With r²SCAN, we obtain for BaMg2F6 in No. 193 a total magnetic moment per atom of 0.00 μB/atom.